Crystal  Symmetry  Method  Remark  Result
WMoO5  Pc  r2SCAN+rVV10  the magnetic order is undecided  maximum local magnetic moment 0.23 Bohr magnetons; spontaneous magnetization 0.01 T; absolute DOS spin polarization at EF 17 %; FM stabilisation energy against the most favourable competing order -3 meV per magnetic atom
CoSbO3  P21  r2SCAN+U+rVV10  -  maximum local magnetic moment 2.59 Bohr magnetons; spontaneous magnetization 0.00 T; FM stabilisation energy against the most favourable competing order -5 meV per magnetic atom
Ta2NiO4Se2  P-1  r2SCAN+rVV10  -  maximum local magnetic moment 1.30 Bohr magnetons; spontaneous magnetization 0.00 T; FM stabilisation energy against the most favourable competing order -99 meV per magnetic atom
VTlH  P21/m  DFT-r2SCAN  -  maximum local magnetic moment 1.42 Bohr magnetons; spontaneous magnetization 0.00 T; absolute DOS spin polarization at EF 0.00 %
InTaO2  R-3  DFT-r2SCAN  the magnetic order is undecided  maximum local magnetic moment 0.11 Bohr magnetons; spontaneous magnetization 0.06 T; absolute DOS spin polarization at EF 75 %
OsSb2O7  P21/c  r2SCAN+rVV10  -  maximum local magnetic moment 0.73 Bohr magnetons; spontaneous magnetization 0.00 T; FM stabilisation energy against the most favourable competing order -61.5 meV per magnetic atom
Cu3WO5  P21/m  r2SCAN+U  -  maximum local magnetic moment 0.56 Bohr magnetons; spontaneous magnetization 0.00 T; FM stabilisation energy against the most favourable competing order -28 meV per magnetic atom
Mo4Fe4AlSi3  Pm  DFT-r2SCAN  -  maximum local magnetic moment 2.51 Bohr magnetons; spontaneous magnetization 0.00 T; absolute DOS spin polarization at EF 0.00 %; FM stabilisation energy against the most favourable competing order -38.5 meV per magnetic atom